Computed values

| Crystal | Symmetry | System | Theory | Remark | Result |
|---|---|---|---|---|---|
| Ba2ZrPbO6 | I4/m | - | r2SCAN+rVV10 | - | average volume per atom 15.1 A^3/atom |
| HfNiPZr | P21/m | - | PET-OMat-S (machine-learned potential) | - | lowest optical phonon frequency at Γ (imaginary shown as negative) 102.8 1/cm |
| LaPd2Sb2 | P4/nmm | (1 0 0) slab, d_slab = 4.6 Å | LDA | - | work function Φ 4.46 eV |
| germanium diselenide | Pa-3 | - | r2SCAN | - | mean density of states in a window of roughly ±0.4 eV centred on EF 0.189 states/eV per atom |
| Al2GaO6Sc | R3 | - | PBEsol | - | heat of formation -2.94 eV/atom |
| ScSi4Zr3 | Imm2 | (1 0 0) slab, d_slab = 5.7 Å | LDA | doubtful: it includes the strain energy of another functional's geometry | surface energy per unit area 2.56 J m-2 |
| GeSnSTe | R3m | (11-20) surface, 8.3 Å film | HSE06@PBE | - | electron affinity (EA) 3.74 eV |
| N3NbTi2 | I4/mmm | - | PBEsol | - | heat of formation -1.71 eV/atom |